Simulation summary

When the point defect Au_Zr in monoclinic zirconium dioxide (total magnetic moment 0 μB for q = -1 and 1 μB for q = -2) is calculated with r²SCAN (remark: such values missed their lab check), the lattice relaxation energy in charge state -1, starting from the relaxed structure of charge state -2 is 1.15 eV, the HR factor, q = -1, starting at the q = -2 geometry is 23, the effective vibrational quantum ħΩ at charge -1 along the generalized coordinate Q between charge states -1 and -2 is 45 meV, the lattice relaxation energy in charge state -2, starting from the relaxed structure of charge state -1 is 1.16 eV, the HR factor, q = -2, starting at the q = -1 geometry is 25 and the effective vibrational quantum ħΩ at charge -2 along the generalized coordinate Q between charge states -1 and -2 is 40 meV.
When the removal of one surface atom as AsCl3(g) on Cl/GaAs(110) with 3.0 Cl atoms nm⁻² adsorbed on the originally clean surface (1.35 nm² supercell) is calculated with HSE06//r2SCAN+rVV10 (remark: not checked against measurements; a rebuilt layer, which a real surface needn't reach; an upper bound), the energy cost of removal at the easiest site found, with any ligands abstracted from the surface is 4.19 eV.
When an F atom (in F4Mo; bonded to Mo) of the adsorbed product of the step O-H* + O-MoF5* → (O)2MoF4* + HF (earlier: MoF6 binds at O-H and loses F as HF) on amorphous InGaZnO₄ with a surface OH density of 6.9 nm⁻² (surface coverage 0.86 nm⁻²) is calculated with PBEsol ΔSCF on r2SCAN+rVV10 geometries (remark: its lab check passed, but had no case like this; one small patch, and a learned potential made the glass; the surface is metastable, as it has a lower form; the product may have lower forms), the E_B(F 1s) (adsorbate-free surface E_vac = 0, calibrated to one experimental line) is 690.36 eV.
When Rh on In's site in zinc-blende InP (F-43m) (net spin 2 μB at charge 0 and 3 μB at charge -1) is calculated with HSE06 + one-dimensional multiphonon theory (remark: the spin is unsure; from an extrapolated curve; other routes probably dominate; such values missed their lab check badly, and real capture can be far faster), the direct multiphonon hole capture cross-section at room temperature, charge state -1 is 7.6e-20 cm², the direct multiphonon hole capture cross-section at 150 K, charge state -1 is 4.6e-22 cm², the direct multiphonon hole capture cross-section at 450 K, charge state -1 is 2e-18 cm², the nonradiative hole capture coefficient at room temperature, direct multiphonon emission, for a centre initially in charge state -1 is 1.1e-12 cm³/s and the local Arrhenius activation energy of the cross-section for capturing a hole at charge -1, near 300 K is 0.21 eV.
We ran r²SCAN on the C_O–Cuᵢ pair in alpha-quartz silicon dioxide (P3₂21, no. 154) (net magnetization 0 μB (q = +3), 1 μB (q = +2), metastable geometry for q = +2) (remark: the same atoms are lower as another defect; a lower electronic state was found; the pair isn't bound at some charges; an unsure charge correction; one vibration describes it poorly; such barriers missed their lab check, and real ones can be far lower) and found that its classical activation energy for hole capture at charge +2, from the CC diagram is 0.20 eV and its Marcus activation energy for hole capture by the defect in charge state +2 is 0.15 eV.
We ran PBEsol + harmonic transition-state theory on rescaled r2SCAN geometries and vibrations on an excess fluorine atom in a-Ta₅₀N₃₂O₁₈ (ensemble average over cells, tunneling effects ignored) (remark: not checked against measurements; a site's energy may be too low, if the glass itself settled; a cell of the glass isn't fully settled; the settled glass's own saddles weren't calculated, which makes the barrier unsure; a most stable site has a host atom moved to another place, and a lower one may have been missed; for H in metallic glasses such barriers are mostly above the measured ones; a learned potential made the glass; may be off by several orders of magnitude) and found that its common logarithm of the diffusion coefficient D (m² s⁻¹) at 25 °C is -59.2, its common logarithm of the diffusion coefficient D (m² s⁻¹) at 100 °C is -48.7 and its common logarithm of the diffusion coefficient D (m² s⁻¹) at 400 °C is -30.0.
We ran optB88-vdW//rev-vdW-DF2 on N₂H₄ adsorbed on Ru(0001) precovered with 1.3 dmpd per nm² (1.59 nm² cell, dmpd: 2,4-dimethylpentadienyl) (remark: the same calculation in rev-vdW-DF2 missed its lab check on clean surfaces) and found that its adsorption energy E_ads (negative = bound) is -1.36 eV.
When an O atom (bonded to 2 Ga and 1 Zn; 3.81 Å from the defect) at interstitial H (charge -1; as a hydroxyl; nearest metals Ga at 2.3 Å, Zn at 2.5 Å, Ga at 2.7 Å, Zn at 2.8 Å and Ga at 2.9 Å) in amorphous Ga-Zn oxide (Ga:Zn = 2:1) is calculated with LAK on r2SCAN geometries (remark: such values missed their lab check; a learned potential made the glass; metals trap two of the electrons), the ¹⁷O quadrupole coupling constant (C_Q) is 4.61 MHz.
When an H atom (neighbours Zn at 1.58 Å (which has 2 O), Ga at 1.85 Å (4 O); nearest O at 2.48 and 2.56 Å) at an O vacancy with one H 2.4 Å away (charge 0; as H on metal; the missing O was bonded to 1 Ga and 3 Zn; the metals nearest to the vacant site are Ga at 1.7 Å, Zn at 2.1 Å, Zn at 2.1 Å, Zn at 2.5 Å and Ga at 3.2 Å) in Ga-Zn-O in the amorphous phase (Ga:Zn at. ratio 1:5) is calculated with LAK on r2SCAN geometries (remark: a learned potential made the glass; this form is never the stable one in HSE06), the s-projected atomic spin population (PAW sphere) is 0.011 electrons.
When *Al(CH₃)₃ + *RuCl₄ → *Al(CH₃)₃Cl + *RuCl₃ on the mixed Al/Ru-terminated RuAl(110) surface is calculated with RPBE//rev-vdW-DF2 (remark: this method puts whole depositions too far uphill), the reaction energy at infinite separation of the adsorbed species is 1.22 eV.
We ran PBEsol (partly with r2SCAN force constants) + T-matrix and Boltzmann transport on the point defect Y_Ga in zincblende gallium antimonide (F4̄3m, no. 216) (1×10²⁰ cm⁻³ neutral defects, yttrium relaxed off-site into a vacancy–interstitial-like configuration) (remark: the same calculation in r2SCAN missed its lab check; from a small supercell, whose images affect the defect strongly; the host's gap nearly or wholly closes in this functional) and found that its mean phonon-defect scattering rate at 0.5 THz (force-constant perturbation only) is 0.47 ns⁻¹, its mean phonon-defect scattering rate at 1 THz (force-constant perturbation only) is 49 ns⁻¹, its mean phonon-defect scattering rate at 1.5 THz (force-constant perturbation only) is 86 ns⁻¹, its mean phonon-defect scattering rate at 2 THz (force-constant perturbation only) is 130 ns⁻¹ and its mean phonon-defect scattering rate at 3 THz (force-constant perturbation only) is 180 ns⁻¹.
When the C_Si–Mg_Si pair in 4H-silicon carbide (at the h site of Si and the k site of Si, spin moment 3 μB in charge state +1 and 2 μB in charge state 0) is calculated with DD-r2SCAN (remark: the spin is unsure), the configuration coordinate displacement ΔQ for the +1/0 transition is 0.83 amu^½ Å and the maximum ionic displacement between the +1 and 0 charge states is 0.09 Å.
We ran r2SCAN + transition-state theory on a-In-Ga-Zn-O (In:Ga:Zn = 2:1:2) containing an H_i defect (N = 161 atoms, sample 5) (remark: a learned potential made the glass; not checked against measurements) and found that its H/D diffusivity ratio, D_H/D_D, at 100 °C is 1.7, its H/D diffusivity ratio, D_H/D_D, at 200 °C is 1.5, its H/D diffusivity ratio, D_H/D_D, at 300 °C is 1.5 and its H/D diffusivity ratio, D_H/D_D, at 400 °C is 1.4.
When the reaction N(surface) + 3 HF(g) → 3 F(surface) + NH3(g) on initially bare ZrN(100), after replacing 7.2 N per nm² by 3 F each (0.84 nm² cell) is calculated with rev-vdW-DF2//r2SCAN+rVV10 (remark: not checked against measurements; a rebuilt layer, which a real surface needn't reach), the average reaction energy from zero to this coverage is -3.51 eV and the incremental reaction energy, averaged from 4.8 per nm² up to this coverage is -3.03 eV.
When bismuth incorporated on the aluminum sublattice in Al1 Sb1 is calculated with G0W0@r2SCAN + r2SCAN+rVV10 relaxation energies (remark: spin-orbit coupling matters here, and is left out; a charge may not be stable; not converged with the cell's size; not checked against measurements), the (+2/+1) CTL above the VBM is 0.26 eV.
When the Fe_Ga–Nᵢ pair in wurtzite gallium(III) nitride (P6₃mc, no. 186) (charge -1, spin 3/2, about Cs symmetry, nucleus: N with 1 N at 1.39 Å, 2 Ga at 1.86 to 2.03 Å and 1 Fe at 1.91 Å, part of the defect, 1.91 Å from the atom with the most spin, mean of 2 alike) is calculated with PBEsol on HSE06 geometries, the isotropic hyperfine parameter A_iso of ¹⁴N is 1.91 MHz, the ¹⁴N anisotropic hyperfine constant b (A∥ = a + 2b) is -1.41 MHz, the ¹⁴N nuclear quadrupole coupling constant is -3.20 MHz and the local spin population from Voronoi analysis is -0.018 electrons.
We ran r2SCAN+rVV10//rev-vdW-DF2 on the surface reaction RhCl(CO)* → RhCl* + CO* on the (011) face of MnP-type RhSi (lattice axes ordered b < a < c) with Si termination and 15.2 preadsorbed Si per nm² (supercell area of 1.58 nm²) (remark: the same calculation in rev-vdW-DF2 missed its lab check on clean surfaces' barriers; the barrier may be too high, as the path starts above the reactants' lowest state; the clean surface was searched harder than the layer; the clean surface's value is doubtful) and found that its difference in gas-referenced transition-state energy between the covered and clean surfaces (covered − clean) is -0.18 eV.
When the gas-phase protolysis Pt(CH3)3Cp + CH3SH → Pt(CH3S)(CH3)2Cp + CH4 is calculated with PBE0-D3(BJ)//ωB97X-D3(BJ) (remark: the same calculation in ωB97M-V missed its lab check on transition metals' reaction enthalpies), the molar reaction enthalpy Δ_rH at T = 298 K is -72.5 kJ/mol.
When a-In-Ga-Zn-O (In:Ga:Zn = 1:3:2) containing an H_i defect (N = 168 atoms, sample 3) is calculated with HSE06 + transition-state theory with r2SCAN prefactors (remark: a learned potential made the glass; the activation energy is too high, to judge by measurements), the activation energy of the defect diffusion coefficient, charge +1, 100–400 °C is 1.53 eV and the log10 of the frequency factor D_0 for diffusion in cm²/s, charge +1, 100–400 °C is -2.3.
When a ferroelectric o-phase (Pca21) ZrO₂ (111) layer between two grounded Ru (0001) contacts (6 cation planes thick, hcp Ru strained to fit the film, abrupt single-domain model, polarization counted from cubic fluorite, polarized from bottom to top, with one O vacancy just above cation plane 1 from the bottom (by its place in the cubic fluorite), on a site that is threefold in the bulk, one per 46 Å², neutral cell) is calculated with LDA on r2SCAN+rVV10 geometries (remark: not checked against measurements; the vacancy moved to another sort of site, and these values are for that one), the vacancy formation energy E_f (O₂ reference at 0 K, no correction) is 3.84 eV.
We ran LC-ωPBE-D3(BJ)/SMD//B3LYP-D4 on the aqueous reaction S(O)2(OH)(OOH) + SiH(SiH3)(OSiH3)2 → H2SO4 + Si(OH)(SiH3)(OSiH3)2 (undissociated molecules at 1 mol/L in pure water, no explicit solvent) (remark: checked against only a few measurements) and found that its ΔG_rxn at 25 °C is -474.7 kJ/mol.
We ran r2SCAN+rVV10 on the etch step (*Si)2(*SiH)GeF + HF(g) → (*Si)2GeF2 + *SiH2 (HF breaking the Ge-Si dimer bond) on Si₀.₅Ge₀.₅(100)-(2×1) with one H per dimer atom (site with one Ge atom initially bonded to one F (1.76 Å) and three Si (2.40, 2.41, 2.45 Å), 1.22 nm² surface cell) (remark: this method missed its lab check on barriers; one random arrangement of the alloy) and found that its activation energy E_a, referenced to the adsorbed state is 1.64 eV.
When H_i in a-In-W-O (In:W = 5:1) (-1 charge, hydroxyl H on an O linked to In at 2.15, 2.40, 2.62 Å, next O at 2.08 Å from H) is calculated with r²SCAN (remark: a learned potential made the glass; this method's wavenumbers just missed their lab check), the ω(O-H), harmonic stretch is 3680 cm^-1, the d_O-H is 0.968 Å and the Bader charge of H is 0.57 e.
When the point defect C_La in cubic lanthana (Wyckoff position 24d, 6-fold coordinated by O, mean distance 2.45 Å, chemical potentials at the lowest formation energy: Δμ(C) = 0 eV, Δμ(La) = -4.7 eV (referenced to the elements)) is calculated with r2SCAN with HSE06 band edges (remark: a lower state may be missing; not checked against measurements), the defect formation energy at the valence band maximum (q = +1) is 0.27 eV, the defect formation energy at the valence band maximum (q = -1) is 7.01 eV and the energy of defect formation with the Fermi level at the gap centre is 2.73 eV.
When the 11 O atoms (those within 4 Å of the defect) at an O vacancy (charge +2; the missing O was bonded to 4 In; nearest metals In at 2.1 Å, In at 2.1 Å, In at 2.6 Å, In at 3.0 Å and In at 3.5 Å) in amorphous In2O3 is calculated with r²SCAN (remark: not checked against measurements; a learned potential made the glass; without the cell's charged background, about 0.2 eV higher per unit of positive charge), the mean initial-state O 1s core-level shift (CLS) in binding energy vs. the same atoms without the defect is 0.15 eV.
We ran PBE0-D3(BJ)/SMD//B3LYP-D4 on the rupture of the Hf–N bond of HfF₃-NH₂ (a molecular model of the oxidised surface of hafnium nitride) by the HF₂⁻ anion in water (3 extra explicit H2O, [etchant] = 1 M, incoming ligand coordinates to the metal first) (remark: this method missed its lab check; includes the metal's uptake of water; the metal may hold too few waters) and found that its Gibbs free energy of the reactant complex relative to the separated reactants at 25 °C is -138.8 kJ/mol, its relative Gibbs energy of TS1 (Hf-F bond forming and H transfer, 25 °C, separated reactants taken as zero) is -106.5 kJ/mol, its G(first intermediate) − G(separated reactants) at 25 °C (intermediate with the bond intact and a new non-water group on the metal) is -173.4 kJ/mol, its ΔG_TS2 relative to the free reactants (Hf-F bond forming, T = 25 °C) is -140.8 kJ/mol, its ΔG of the second intermediate vs. separated reactants (bond intact, new ligand other than H2O on the metal, 25 °C) is -205.4 kJ/mol and its ΔG(separated reactants → Hf-N cleavage TS3) at 25 °C is -154.7 kJ/mol.
We ran r2SCAN molecular dynamics on the recoil ejection of GeCl3 from the surface of initially bare Ge(100), with buckled dimers (p(2×2)), then modified (added Cl: 9.4 per nm²) (kick along the outward normal to the group GeCl3 as a whole, which has 1 Ge-Ge bond to the surface and whose Ge lies 1.39 Å below the highest atom, 1.28 nm² cell at 0 K, one trajectory after a recoil of 2.729 eV) (remark: may be off, as the trajectory didn't conserve energy well) and found that its local moment μ(GeCl₃) (within atomic spheres, t = 34.08 fs) is 0.00 μ_B, its local moment μ(GeCl₃) (within atomic spheres, t = 69.81 fs) is 0.00 μ_B, its local moment μ(GeCl₃) (within atomic spheres, t = 114.46 fs) is 0.00 μ_B, its local moment μ(GeCl₃) (within atomic spheres, t = 185.91 fs) is 0.50 μ_B and its local moment μ(GeCl₃) (within atomic spheres, t = 315.41 fs) is 0.65 μ_B.
We ran rev-vdW-DF2//r2SCAN+rVV10 on WF₆ adsorbed on AlN(0001) with 3/4 ML F (three F per four top Al atoms) (not dissociated, surface concentration 1.00E14 cm-2) (remark: not checked against measurements; the slab has an unscreened polarization field; a bond of the surface opens) and found that its adsorption energy (negative if bound) is -1.64 eV.
We ran rev-vdW-DF2 on dissociation of adsorbed Ir(CO) into adsorbed Ir and adsorbed CO on Si-terminated IrSi(011) (axes b < a < c) precovered with 15.3 Si atoms/nm² (supercell area of 1.57 nm²) (remark: this method puts whole depositions too far uphill; the surface itself rearranges; the layer rearranges into a lower form than its reference; an adsorbed state may be short-lived; the layer is metastable) and found that its reaction energy at infinite separation of the adsorbed species is 0.23 eV.
When the reaction PH2C(CH3)3(g) → PH2* + C(CH3)3* (dissociative adsorption) at two neighbouring rebonded atoms at a step's foot (bare Si and bare Si) on otherwise H-covered Si(001)-(2×1) with SB steps (rebonded) (4.73 nm² supercell) is calculated with r2SCAN+rVV10, the zero-point vibrational contribution to ΔE_ads in the pre-reaction state is 0.04 eV and the difference in zero-point energy between the product and the separated reactants (product minus reactants) is -0.01 eV.
We ran r2SCAN with semicore states on an O atom (bonded to 1 Ga and 3 Zn at 1.83 to 2.26 Å) in Ga-Zn-O in the amorphous phase (Ga:Zn at. ratio 1:2) (defect-free quenched configuration #4) (remark: such values missed their lab check; a learned potential made the glass; the sign means little, as η is near 1) and found that its ¹⁷O quadrupole coupling constant (C_Q) is 3.76 MHz.
When the point defect Ce_Mo in 2H-molybdenum ditelluride is calculated with DD-RSH-CAM (remark: not checked against measurements), the lowest stable defect charge state is -2 e.